Formula	Space group	Method	Magnetization [T]
monoclinic Ba3MnMo2O9	C2	r2SCAN+U	0.17